r2SCAN-D4/SMD//B3LYP-D4 run on aqueous cleavage of the Si-O bond of Si(C2H5)(OH)2-OSiH3 (a cluster model of a low-k film or a silane's monolayer) by water, pure water, 3 explicit water molecules added, via the associative pathway (remark: this method missed its lab check) finished: Gibbs free energy of association of the separated reactants into the reactant complex at 25 °C = 8.5 kJ/mol, ΔG_IM relative to the sum of the isolated reactants (adduct intermediate, T = 25 °C) = 96.6 kJ/mol, relative Gibbs energy of the post-reaction complex (25 °C, separated reactants as zero) = 23.0 kJ/mol
ωB97M-V/C-PCM//B3LYP-D4 run on the aqueous cleavage of the Hf-O bond of Hf(OH)3-OHf(OH)3 (a cluster model of HfO2) by HF2⁻, no further explicit waters, etchant at 1 mol/L, a path on which the metal first binds the new group (remark: this method missed its lab check; includes the metal's uptake of water; the metal may hold too few waters; with so few waters the separated reactants lie too high, so the etchant seems too reactive; forms with a further bridge, which can be much lower, were left out) finished: Gibbs free energy of association of the separated reactants into the reactant complex at 25 °C = 8.5 kJ/mol, ΔG for forming the first intermediate, with the bond unbroken and a new non-water ligand on the metal, from the separate reactants at 25 °C = -67.7 kJ/mol, ΔG of TS2 vs. separated reactants (Hf–F formation, 25 °C) = -57.4 kJ/mol, G_rel of intermediate 2 after coordination of a new non-water ligand to the metal and before bond cleavage (25 °C, reference: separated reactants) = -140.1 kJ/mol, TS3 free energy referenced to the free reactants (H transfer, 25 °C) = -75.0 kJ/mol, ΔG‡ of TS4 (Hf–O bond scission) measured from the separated reactants at 25 °C = -82.4 kJ/mol
LC-ωPBE-D3(BJ)/SMD//B3LYP-D4 run on Si-Si scission by HF2⁻(aq) (Si model cluster: SiH2F-SiH3), 1 M etchant, 3 more waters treated explicitly, associative channel (remark: this method missed its lab check) finished: Gibbs free energy of association of the separated reactants into the reactant complex at 25 °C = 25.2 kJ/mol, Gibbs energy change from the separated reactants to the first intermediate (adduct) at 25 °C = 10.6 kJ/mol, ΔG‡ of TS2 (Si–Si scission, 25 °C) measured from the separated reactants = 85.6 kJ/mol, ΔG of the second intermediate vs. separated reactants (bond broken, new group bound to the center, 25 °C) = 81.1 kJ/mol, relative free energy ΔG of the bond-cleaved intermediate Int3 bearing a new group on the centre at 25 °C (separated reactants taken as zero) = 67.1 kJ/mol, relative Gibbs energy of the post-reaction complex (25 °C, separated reactants as zero) = -103.6 kJ/mol
ωB97M-V/C-PCM//B3LYP-D4 run on acidic Hf–O hydrolysis (cluster: Hf(OH)3-OHf(OH)3, model for: HfO2, etchant: aq. H3O⁺), no further explicit waters, etchant at 1 mol/L, hydrolysis (remark: this method missed its lab check; includes the metal's uptake of water; the metal may hold too few waters; with so few waters the separated reactants lie too high, so the etchant seems too reactive; forms with a further bridge, which can be much lower, were left out) finished: Gibbs free energy of association of the separated reactants into the reactant complex at 25 °C = -114.3 kJ/mol, Gibbs energy of the activated complex for hafnium–oxygen bond rupture minus that of the isolated reactants at 25 °C = -6.5 kJ/mol, relative Gibbs energy of the post-reaction complex (25 °C, separated reactants as zero) = -8.4 kJ/mol
LC-ωPBE-D3(BJ)/SMD//B3LYP-D4 run on Ge-O bond breaking by HCl(aq) in GeO2 modeled as a Ge(OH)3-OGe(OH)3 cluster, associative route in 1 M pre-associated etchant with 3 extra explicit solvent waters (remark: this method missed its lab check) finished: Gibbs free energy of association of the separated reactants into the reactant complex at 25 °C = 7.6 kJ/mol, Gibbs energy change from the separated reactants to the first intermediate (adduct) at 25 °C = 27.2 kJ/mol, relative Gibbs energy of the adduct INT2 (25 °C, separated reactants as zero) = 20.0 kJ/mol, ΔG(TS3, Ge–O cleavage) vs. separated reactants at 25 °C = 28.5 kJ/mol, relative Gibbs energy of the post-reaction complex (25 °C, separated reactants as zero) = 10.6 kJ/mol
PBE0-D3(BJ)/SMD//B3LYP-D4 run on oxidative attack of aqueous HO2⁻ on the Ge–Si bond of the Ge(SiH3)(OH)2–SiH3 cluster model of SiGe, multistep oxidation in 1 M etchant with 6 extra explicit solvent waters (remark: this method missed its lab check) finished: Gibbs free energy of association of the separated reactants into the reactant complex at 25 °C = 4.8 kJ/mol, ΔG_TS1 relative to the sum of the isolated reactants (Si–O bond making, T = 25 °C) = 20.3 kJ/mol, ΔG (separated reactants → intermediate, bond uncleaved, T = 25 °C) = 9.8 kJ/mol, Gibbs energy of the second transition state relative to the separated reactants (Ge-O forms, Ge-Si breaks, O-O breaks and H transfer, 25 °C) = 20.9 kJ/mol, relative Gibbs energy of the post-reaction complex (25 °C, separated reactants as zero) = -438.9 kJ/mol
ωB97M-V/SMD//B3LYP-D4 run on Si-O bond breaking by H3PO4(aq) in SiO2 modeled as a Si(OSiH3)(OH)2-OH cluster, 1 M etchant, 3 more waters treated explicitly, associative channel (remark: this method missed its lab check) finished: Gibbs free energy of association of the separated reactants into the reactant complex at 25 °C = 17.0 kJ/mol, first transition-state free energy with respect to infinitely separated reactants (silicon–oxygen bond formation and hydrogen transfer, 25 °C) = 54.3 kJ/mol, ΔG_IM relative to the sum of the isolated reactants (adduct intermediate, T = 25 °C) = 49.1 kJ/mol, Gibbs energy of the Si–O cleavage transition state (TS2) at 25 °C measured from the reactants at infinite separation = 53.3 kJ/mol, relative Gibbs energy of the post-reaction complex (25 °C, separated reactants as zero) = 9.9 kJ/mol
ωB97M-V/SMD//B3LYP-D4 run on aqueous cleavage of the Si-Si bond of Si(OH)3-SiH2BH3⁻ (a cluster model of boron-doped silicon) by F⁻, 1 M etchant, 3 more waters treated explicitly, associative channel (remark: this method missed its lab check; continuum solvation is poor at so high a charge) finished: Gibbs free energy of association of the separated reactants into the reactant complex at 25 °C = 26.7 kJ/mol, ΔG_TS1 relative to the sum of the isolated reactants (Si–F bond making, T = 25 °C) = 60.3 kJ/mol, ΔG_IM relative to the sum of the isolated reactants (adduct intermediate, T = 25 °C) = 51.2 kJ/mol, TS2 free energy referenced to the infinitely separated reactants (Si–Si bond rupture and H transfer, 25 °C) = 114.2 kJ/mol, relative Gibbs energy of the post-reaction complex (25 °C, separated reactants as zero) = -81.7 kJ/mol
ωB97M-V/SMD//B3LYP-D4 run on the aqueous cleavage of the Si-O bond of Si(OH)3-OGa(OH)2(H2O) (a cluster model of a silicate of Ga) by water, 3 further explicit waters, in pure water, associative path (remark: this method missed its lab check; includes the metal's uptake of water; the metal may hold too few waters; forms with a further bridge, which can be much lower, were left out) finished: Gibbs free energy of association of the separated reactants into the reactant complex at 25 °C = -14.7 kJ/mol, ΔG_TS1 relative to the sum of the isolated reactants (Si–O bond making, T = 25 °C) = 48.8 kJ/mol, Gibbs energy change from the separated reactants to the first intermediate (adduct) at 25 °C = 46.6 kJ/mol, Gibbs free energy of the second transition state (H transfer) relative to the separated reactants at 25 °C = 62.8 kJ/mol, relative Gibbs energy of the adduct INT2 (25 °C, separated reactants as zero) = 38.3 kJ/mol, ΔG(TS3, Si–O cleavage) vs. separated reactants at 25 °C = 47.7 kJ/mol
ωB97M-V/C-PCM//B3LYP-D4 run on aqueous cleavage of the Si-H bond of SiH(SiH3)2-H (a cluster model of silicon) by HF with HCl, direct mechanism with no adduct intermediate, 3 additional explicit waters, preformed etchant complex at 1 mol/L (remark: this method missed its lab check) finished: Gibbs free energy of association of the separated reactants into the reactant complex at 25 °C = 35.2 kJ/mol, G(TS) − ΣG(isolated reactants) at 25 °C for Si–F formation and Si–H scission with transfer of 3 H = 104.6 kJ/mol, relative Gibbs energy of the post-reaction complex (25 °C, separated reactants as zero) = -39.3 kJ/mol
ωB97M-V/C-PCM//B3LYP-D4 run on OH⁻-mediated Si–O bond scission in the SiO2 model cluster Si(OH)2F-OSiH3 in water, no further explicit waters, etchant at 1 mol/L, associative path (remark: this method missed its lab check; with so few waters the separated reactants lie too high, so the etchant seems too reactive) finished: Gibbs free energy of association of the separated reactants into the reactant complex at 25 °C = -87.6 kJ/mol, first transition-state free energy with respect to infinitely separated reactants (silicon–oxygen bond formation and hydrogen transfer, 25 °C) = -38.6 kJ/mol, ΔG_IM relative to the sum of the isolated reactants (adduct intermediate, T = 25 °C) = -107.5 kJ/mol, Gibbs energy of the Si–O cleavage transition state (TS2) at 25 °C measured from the reactants at infinite separation = -65.5 kJ/mol, relative Gibbs energy of the post-reaction complex (25 °C, separated reactants as zero) = -82.7 kJ/mol
PBE0-D3(BJ)/SMD//B3LYP-D4 run on attack of aqueous H3PO4 that severs the Zn–O bond of Zn(OH)(H2O)2–OSn(OH)3 (a molecular model of indium, gallium, zinc or tin oxides such as IGZO or ITO), 3 extra explicit H2O, [etchant] = 1 M, incoming ligand coordinates to the metal first (remark: this method missed its lab check; includes the metal's uptake of water; the metal may hold too few waters; forms with a further bridge, which can be much lower, were left out) finished: Gibbs free energy of association of the separated reactants into the reactant complex at 25 °C = -118.3 kJ/mol, ΔG_TS1 relative to the sum of the isolated reactants (Zn–O bond making, T = 25 °C) = -106.1 kJ/mol, ΔG(INT) relative to isolated reactants (bond unbroken, new metal-bound group other than H₂O, T = 25 °C) = -113.0 kJ/mol, Gibbs energy of the Zn–O cleavage transition state (TS2) at 25 °C measured from the reactants at infinite separation = -103.4 kJ/mol, relative Gibbs energy of the post-reaction complex (25 °C, separated reactants as zero) = -111.5 kJ/mol
LC-ωPBE-D3(BJ)/SMD//B3LYP-D4 run on aqueous-phase H2O2 oxidation of the Si-Si bond in SiH(OH)-Si on a silicon (100) surface modeled by an edge of a ten-atom silicon cage with H termination, multistep oxidation in 1 M etchant with 3 extra explicit solvent waters (remark: this method missed its lab check) finished: Gibbs free energy of association of the separated reactants into the reactant complex at 25 °C = 23.6 kJ/mol, Gibbs energy change from the separated reactants to the first intermediate (adduct) at 25 °C = 76.6 kJ/mol, Gibbs free energy of the second transition state (H transfer) relative to the separated reactants at 25 °C = 83.9 kJ/mol, relative Gibbs energy of the adduct INT2 (25 °C, separated reactants as zero) = 83.9 kJ/mol, Gibbs energy of the third transition state relative to the separated reactants (Si-O forms, Si-Si breaks, O-O breaks and 3 H transfers, 25 °C) = 105.7 kJ/mol, relative Gibbs energy of the post-reaction complex (25 °C, separated reactants as zero) = -475.8 kJ/mol
PBE0-D3(BJ)/SMD//B3LYP-D4 run on hydrolytic cleavage of the silicon–oxygen bond of the SiO2 model compound Si(OH)3-OSi(OH)3 by H2O in an aqueous medium, pure water, 2 explicit water molecules added, via the associative pathway (remark: this method missed its lab check) finished: Gibbs free energy of association of the separated reactants into the reactant complex at 25 °C = -5.8 kJ/mol, Gibbs energy change from the separated reactants to the first intermediate (adduct) at 25 °C = 55.9 kJ/mol, relative Gibbs energy of the adduct INT2 (25 °C, separated reactants as zero) = 82.5 kJ/mol, relative Gibbs energy of TS3 (Si-O scission and H transfer, 25 °C, separated reactants = 0) = 84.6 kJ/mol, relative Gibbs energy of the post-reaction complex (25 °C, separated reactants as zero) = 12.3 kJ/mol
r2SCAN-D4/SMD//B3LYP-D4 run on aqueous cleavage of the Si-O bond of Si(OSiH3)2(CH3)-OSiH3 (a cluster model of a low-k organosilicate) by HO2⁻ (keeping its O-O bond), 1 M etchant, 3 more waters treated explicitly, associative channel (remark: this method missed its lab check) finished: Gibbs free energy of association of the separated reactants into the reactant complex at 25 °C = 24.9 kJ/mol, ΔG_TS1 relative to the sum of the isolated reactants (Si–O bond making, T = 25 °C) = 44.1 kJ/mol, ΔG_IM relative to the sum of the isolated reactants (adduct intermediate, T = 25 °C) = 20.3 kJ/mol, Gibbs energy of the Si–O cleavage transition state (TS2) at 25 °C measured from the reactants at infinite separation = 54.1 kJ/mol, relative Gibbs energy of the post-reaction complex (25 °C, separated reactants as zero) = 13.0 kJ/mol
PBE0-D3(BJ)/SMD//B3LYP-D4 run on the aqueous cleavage of the Ge-H bond of GeH(GeH3)2-H (a cluster model of germanium) by HF, 6 further explicit waters, etchant at 1 mol/L, direct path with no adduct (remark: this method missed its lab check) finished: Gibbs free energy of association of the separated reactants into the reactant complex at 25 °C = 28.3 kJ/mol, transition-state Gibbs energy with respect to the separated reactants at 25 °C (Ge-F bond forming, Ge-H bond breaking, hydrogen transfer) = 134.3 kJ/mol, relative Gibbs energy of the post-reaction complex (25 °C, separated reactants as zero) = 37.4 kJ/mol
LC-ωPBE-D3(BJ)/SMD//B3LYP-D4 run on aqueous cleavage of the Si-Si bond of Si(SiH3)(CH3)(OH)-SiH3 (a cluster model of silicon with carbon) by OH⁻, 1 M etchant, 3 more waters treated explicitly, associative channel (remark: this method missed its lab check) finished: Gibbs free energy of association of the separated reactants into the reactant complex at 25 °C = -5.5 kJ/mol, first transition-state free energy with respect to infinitely separated reactants (silicon–oxygen bond formation and hydrogen transfer, 25 °C) = 48.1 kJ/mol, Gibbs energy change from the separated reactants to the first intermediate (adduct) at 25 °C = 40.1 kJ/mol, ΔG‡ of TS2 (Si–Si scission, 25 °C) measured from the separated reactants = 65.1 kJ/mol, ΔG of the second intermediate vs. separated reactants (bond broken, new group bound to the center, 25 °C) = 11.5 kJ/mol, TS3 free energy referenced to the free reactants (H transfer, 25 °C) = 14.3 kJ/mol
ωB97M-V/SMD//B3LYP-D4 run on breaking of the silicon–silicon bond in Si(GeH3)2(OH)-SiH3 (a molecular model of SiGe) by the OH⁻ ion in water, 1 M etchant, 3 more waters treated explicitly, associative channel (remark: this method missed its lab check) finished: Gibbs free energy of association of the separated reactants into the reactant complex at 25 °C = -14.8 kJ/mol, ΔG_TS1 relative to the sum of the isolated reactants (Si–O bond making, T = 25 °C) = 41.7 kJ/mol, Gibbs energy change from the separated reactants to the first intermediate (adduct) at 25 °C = 2.7 kJ/mol, ΔG‡ of TS2 (Si–Si scission, 25 °C) measured from the separated reactants = 19.3 kJ/mol, ΔG of the second intermediate vs. separated reactants (bond broken, new group bound to the center, 25 °C) = 2.8 kJ/mol, TS3 free energy referenced to the free reactants (H transfer, 25 °C) = 4.8 kJ/mol
LC-ωPBE-D3(BJ)/SMD//B3LYP-D4 run on In-As scission by HOAc (aqueous, InAs modeled as the cluster In(OH)2(H2O)-AsH2), 3 extra explicit H2O, [etchant] = 1 M, incoming ligand coordinates to the metal first (remark: this method missed its lab check; includes the metal's uptake of water; the metal may hold too few waters) finished: Gibbs free energy of association of the separated reactants into the reactant complex at 25 °C = -14.9 kJ/mol, ΔG_TS1 relative to the sum of the isolated reactants (In–O bond making, T = 25 °C) = -1.8 kJ/mol, ΔG for forming the first intermediate, with the bond unbroken and a new non-water ligand on the metal, from the separate reactants at 25 °C = -31.0 kJ/mol, ΔG(TS2, In–O formation + H transfer) vs. separated reactants at 25 °C = 43.6 kJ/mol, G_rel of intermediate 2 after coordination of a new non-water ligand to the metal and before bond cleavage (25 °C, reference: separated reactants) = -5.6 kJ/mol, ΔG(TS3, In–O cleavage) vs. separated reactants at 25 °C = 22.8 kJ/mol
PBE0-D3(BJ)/SMD//B3LYP-D4 run on wet-etch step in which aqueous HF2⁻ and NH4⁺ together break the Si-O bond of the SiO2 model Si(OSiH3)2(OH)-OSiH3, associative route in 1 M pre-associated etchant with 3 extra explicit solvent waters (remark: this method missed its lab check) finished: Gibbs free energy of association of the separated reactants into the reactant complex at 25 °C = 17.8 kJ/mol, ΔG_TS1 relative to the sum of the isolated reactants (Si–F bond making, T = 25 °C) = 61.2 kJ/mol, Gibbs energy change from the separated reactants to the first intermediate (adduct) at 25 °C = 41.0 kJ/mol, Gibbs free energy of the second transition state (H transfer) relative to the separated reactants at 25 °C = 45.2 kJ/mol, relative Gibbs energy of the adduct INT2 (25 °C, separated reactants as zero) = 44.2 kJ/mol, ΔG(TS3, Si–O cleavage) vs. separated reactants at 25 °C = 54.6 kJ/mol
PBE0-D3(BJ)/SMD//B3LYP-D4 run on oxidation of the Si–Si bond in the silicon cluster model Si(SiH3)2(OH)-SiH3 by HO2⁻ in aqueous solution, additional explicit waters: none, etchant: 1 mol/L, oxidation mechanism: stepwise (remark: this method missed its lab check; with so few waters the separated reactants lie too high, so the etchant seems too reactive) finished: Gibbs free energy of association of the separated reactants into the reactant complex at 25 °C = -36.7 kJ/mol, first transition-state free energy with respect to infinitely separated reactants (silicon–oxygen bond formation and hydrogen transfer, 25 °C) = 13.3 kJ/mol, ΔG_IM relative to the sum of the isolated reactants (adduct intermediate, T = 25 °C) = -29.2 kJ/mol, ΔG‡ of TS2 for Si–O formation with Si–Si cleavage, O–O cleavage and H transfer at 25 °C, measured from the separated reactants = -22.3 kJ/mol, relative Gibbs energy of the post-reaction complex (25 °C, separated reactants as zero) = -525.4 kJ/mol
r2SCAN-D4/SMD//B3LYP-D4 run on aqueous-phase Si–F hydrolysis of Si(OH)F2-F by H2O, pure water, 3 explicit water molecules added, via the associative pathway (remark: this method missed its lab check) finished: Gibbs free energy of association of the separated reactants into the reactant complex at 25 °C = 3.6 kJ/mol, ΔG_TS1 relative to the sum of the isolated reactants (Si–O bond making, T = 25 °C) = 18.7 kJ/mol, Gibbs energy change from the separated reactants to the first intermediate (adduct) at 25 °C = 0.2 kJ/mol, relative Gibbs energy of the adduct INT2 (25 °C, separated reactants as zero) = 0.5 kJ/mol, ΔG(TS3, Si–F cleavage) vs. separated reactants at 25 °C = 24.9 kJ/mol, relative Gibbs energy of the post-reaction complex (25 °C, separated reactants as zero) = 2.8 kJ/mol
ωB97M-V/SMD//B3LYP-D4 run on Ge-O bond cleavage in GeH3-OH by HF in aqueous solution, 1 M etchant, 3 more waters treated explicitly, associative channel (remark: this method missed its lab check) finished: Gibbs free energy of association of the separated reactants into the reactant complex at 25 °C = 17.3 kJ/mol, Gibbs energy change from the separated reactants to the first intermediate (adduct) at 25 °C = 65.6 kJ/mol, relative Gibbs energy of the adduct INT2 (25 °C, separated reactants as zero) = 6.1 kJ/mol, relative Gibbs energy of the post-reaction complex (25 °C, separated reactants as zero) = 7.1 kJ/mol
r2SCAN-D4/SMD//B3LYP-D4 run on the aqueous oxidation of the Ge-Ge bond of Ge(GeH3)F2-GeH3 (a cluster model of germanium) by H2O2, 3 further explicit waters, etchant at 1 mol/L, multistep oxidation (remark: this method missed its lab check) finished: Gibbs free energy of association of the separated reactants into the reactant complex at 25 °C = 21.3 kJ/mol, G(TS1) − ΣG(isolated reactants) at 25 °C (Ge–O bond formation and 2 H transfers) = 36.8 kJ/mol, ΔG_IM relative to the sum of the isolated reactants (adduct intermediate, T = 25 °C) = 38.2 kJ/mol, relative free energy ΔG of transition state 2 (Ge–O formation with rupture of Ge–Ge and O–O) at 25 °C with the separated reactants taken as zero = 69.1 kJ/mol, relative Gibbs energy of the post-reaction complex (25 °C, separated reactants as zero) = -351.5 kJ/mol
ωB97M-V/C-PCM//B3LYP-D4 run on cleavage of the Si–O bond by H3PO4 in water for the Si(OH)3-OGe(OH)3 cluster model of oxidized SiGe, 1 M etchant, 3 more waters treated explicitly, associative channel (remark: this method missed its lab check) finished: Gibbs free energy of association of the separated reactants into the reactant complex at 25 °C = 26.0 kJ/mol, ΔG_TS1 relative to the sum of the isolated reactants (Si–O bond making, T = 25 °C) = 67.7 kJ/mol, ΔG_IM relative to the sum of the isolated reactants (adduct intermediate, T = 25 °C) = 45.3 kJ/mol, relative Gibbs energy of TS2 (Si-O cleavage and H transfer, 25 °C, separated reactants = 0) = 55.6 kJ/mol, relative Gibbs energy of the post-reaction complex (25 °C, separated reactants as zero) = 20.3 kJ/mol
ωB97M-V/C-PCM//B3LYP-D4 run on OH⁻-mediated W–O bond scission in the WO3 model cluster WO2(OH)-OWO2OH in water, no further explicit waters, etchant at 1 mol/L, hydrolysis (remark: this method missed its lab check; includes the metal's uptake of water; the metal may hold too few waters; with so few waters the separated reactants lie too high, so the etchant seems too reactive; forms with a further bridge, which can be much lower, were left out) finished: Gibbs free energy of association of the separated reactants into the reactant complex at 25 °C = -185.9 kJ/mol, Gibbs energy of the activated complex for tungsten–oxygen bond rupture minus that of the isolated reactants at 25 °C = -181.3 kJ/mol, relative Gibbs energy of the post-reaction complex (25 °C, separated reactants as zero) = -162.7 kJ/mol
ωB97M-V/C-PCM//B3LYP-D4 run on Ge-Ge bond cleavage in GeH2(GeH3)-GeH3 (a cluster model of germanium) by OH⁻ in aqueous solution, adduct-free direct pathway, 1 M etchant, 3 added explicit waters (remark: this method missed its lab check) finished: Gibbs free energy of association of the separated reactants into the reactant complex at 25 °C = 45.7 kJ/mol, ΔG of the intermediate vs. separated reactants (bond broken, new group bound to the center, 25 °C) = 79.4 kJ/mol, Gibbs free energy of the second transition state (H transfer) relative to the separated reactants at 25 °C = 101.6 kJ/mol, relative Gibbs energy of the post-reaction complex (25 °C, separated reactants as zero) = 39.8 kJ/mol
ωB97M-V/C-PCM//B3LYP-D4 run on OH⁻-mediated Ge–Si bond scission in the SiGe model cluster GeH(OH)2-SiH3 in water, 1 M etchant, 3 more waters treated explicitly, associative channel (remark: this method missed its lab check) finished: Gibbs free energy of association of the separated reactants into the reactant complex at 25 °C = 10.5 kJ/mol, first transition-state free energy with respect to infinitely separated reactants (germanium–oxygen bond formation and hydrogen transfer, 25 °C) = 24.7 kJ/mol, Gibbs energy change from the separated reactants to the first intermediate (adduct) at 25 °C = 14.5 kJ/mol, Gibbs energy of the Ge–Si cleavage transition state (TS2) at 25 °C measured from the reactants at infinite separation = 64.8 kJ/mol, ΔG of the second intermediate vs. separated reactants (bond broken, new group bound to the center, 25 °C) = 58.6 kJ/mol, TS3 free energy referenced to the free reactants (H transfer, 25 °C) = 70.8 kJ/mol
r2SCAN-D4/SMD//B3LYP-D4 run on the aqueous oxidation of the Si-Ge bond of Si(GeH3)(OH)2-GeH3 (a cluster model of SiGe) by HOCl, 3 further explicit waters, etchant at 1 mol/L, multistep oxidation (remark: this method missed its lab check) finished: Gibbs free energy of association of the separated reactants into the reactant complex at 25 °C = 17.2 kJ/mol, ΔG_IM relative to the sum of the isolated reactants (adduct intermediate, T = 25 °C) = 51.2 kJ/mol, Gibbs energy of the second transition state relative to the separated reactants (Ge-O forms, Si-Ge breaks and O-Cl breaks, 25 °C) = 49.1 kJ/mol, relative Gibbs energy of the post-reaction complex (25 °C, separated reactants as zero) = -394.4 kJ/mol
r2SCAN-D4/SMD//B3LYP-D4 run on the aqueous cleavage of the Si-N bond of Si(OH)3-NHSi(OH)3 (a cluster model of silicon nitride) by HF2⁻, 3 further explicit waters, etchant at 1 mol/L, associative path (remark: this method missed its lab check) finished: Gibbs free energy of association of the separated reactants into the reactant complex at 25 °C = -11.1 kJ/mol, ΔG_TS1 relative to the sum of the isolated reactants (Si–F bond making, T = 25 °C) = 31.7 kJ/mol, ΔG_IM relative to the sum of the isolated reactants (adduct intermediate, T = 25 °C) = -24.5 kJ/mol, Gibbs energy of the Si–N cleavage transition state (TS2) at 25 °C measured from the reactants at infinite separation = -14.4 kJ/mol, relative Gibbs energy of the post-reaction complex (25 °C, separated reactants as zero) = -57.1 kJ/mol
LC-ωPBE-D3(BJ)/SMD//B3LYP-D4 run on the aqueous oxidation of the Si-Si bond of SiH3-SiH3 (a cluster model of silicon) by H2O2, 3 further explicit waters, etchant at 1 mol/L, multistep oxidation (remark: this method missed its lab check) finished: Gibbs free energy of association of the separated reactants into the reactant complex at 25 °C = 27.8 kJ/mol, G(TS1) − ΣG(isolated reactants) at 25 °C (Si–O bond formation and 2 H transfers) = 105.8 kJ/mol, ΔG_IM relative to the sum of the isolated reactants (adduct intermediate, T = 25 °C) = 106.4 kJ/mol, ΔG‡ of TS2 for Si–O formation with Si–Si cleavage, O–O cleavage and H transfer at 25 °C, measured from the separated reactants = 157.5 kJ/mol, relative Gibbs energy of the post-reaction complex (25 °C, separated reactants as zero) = -463.4 kJ/mol
PBE0-D3(BJ)/SMD//B3LYP-D4 run on oxidation of the Si–Si bond in the silicon cluster model Si(SiH3)(OH)2-SiH3 by HO2⁻ in aqueous solution, multistep oxidation in 1 M etchant with 3 extra explicit solvent waters (remark: this method missed its lab check) finished: Gibbs free energy of association of the separated reactants into the reactant complex at 25 °C = -20.0 kJ/mol, ΔG_TS1 relative to the sum of the isolated reactants (Si–O bond making, T = 25 °C) = 19.5 kJ/mol, ΔG_IM relative to the sum of the isolated reactants (adduct intermediate, T = 25 °C) = 5.2 kJ/mol, free energy of the second transition state (formation of the Si-O bond, cleavage of the Si-Si and O-O bonds and 3 hydrogen transfers) with respect to the isolated reactants at 25 °C = 7.5 kJ/mol, relative Gibbs energy of the post-reaction complex (25 °C, separated reactants as zero) = -540.9 kJ/mol